Simulation summary

r2SCAN meta-GGA gives the (211) Lu$_{7}$Bi$_{8}$HfO$_{32}$ surface (I4) a surface energy of 1.11 J/m².
r2SCAN meta-GGA predicts that the (101) PbMg$_{8}$Hg$_{7}$Zn$_{16}$S$_{32}$ surface (P$\bar{4}$2m) has a surface energy of 0.43 J/m².
r2SCAN meta-GGA predicts that the (011) orthorhombic CaLaAuSi3 surface (Fmmm, #69) has a surface energy of 1.16 J/m².
r2SCAN meta-GGA predicts that the (001) surface of Ti3W (P21/m) has a surface energy of 1.70 J/m².
r2SCAN meta-GGA gives the (103) MgGeP$_{2}$ surface (I$\bar{4}$2d) a surface energy of 0.89 J/m².
r2SCAN meta-GGA gives the (0001) surface of Ta3MnFe8 (R3m) a surface energy of 2.64 J/m².
GGA-PBEsol predicts that the (001) surface of Mg3Au6In (P21/m) has a surface energy of 0.85 J/m².
r2SCAN+rVV10 gives the (110) AlZr$_{3}$N$_{4}$ surface (Pm$\bar{3}$m) a surface energy of 1.48 J/m².